Calculated properties

compound  symmetry  case  theory  result
Au14InPd  Amm2  neutral Au-site vacancy (site 4 of 7), 32 atoms/cell  HSE  N(E) within ~0.4 eV of E_F 0.229 states/eV per atom
GaPt3Zn2Zr3  Amm2  -  GGA-PBEsol  N(E) within ~0.4 eV of E_F 0.555 states/eV per atom
Al4LaSc  C2/m  -  SG4  N(E) within ~0.4 eV of E_F 0.598 states/eV per atom
MgHf4In5  P4/mmm  -  GGA-PBEsol  N(E) within ~0.4 eV of E_F 0.572 states/eV per atom
As3Ge3La10  P-62m  Ga substitutional on Ge, sublattice concentration 1/6  r²SCAN  N(E) within ~0.4 eV of E_F 0.910 states/eV per atom
Te2W  Pnma  -  HSE06+D3(BJ)  N(E) within ~0.4 eV of E_F 0.168 states/eV per atom
Al12Mo  Im-3  -  GGA-PBEsol  N(E) within ~0.4 eV of E_F 0.341 states/eV per atom
TaNb2CN2  P3m1  neutral Nb vacancy (site 1 of 4), 48-atom cell  GGA-PBEsol  N(E) within ~0.4 eV of E_F 0.317 states/eV per atom
FeIr6Pt  P4/mmm  Co substitutional on Ir (next to 2 Fe, 8 Ir and 2 Pt), sublattice concentration 1/24  HSE  N(E) within ~0.4 eV of E_F 0.686 states/eV per atom; spin polarisation in the vicinity of the Fermi level 5.24 %; net μ_spin per cell 17.73 μB; max. atomic spin moment m_s 3.657 μB
AgLa2Ni4Si3  P-4m2  neutral antisite Si on the Ni sublattice (site 2 of 3), 30 atoms/cell  HSE  N(E) within ~0.4 eV of E_F 0.439 states/eV per atom
In2SbSe  P4/mmm  Sn substitutional on In (next to 2 Sb and 4 Se), sublattice concentration 1/16  r2SCAN+SOC  N(E) within ~0.4 eV of E_F 0.307 states/eV per atom
AuCu2La4Ru  Pmm2  -  DFT-LDA  N(E) within ~0.4 eV of E_F 0.832 states/eV per atom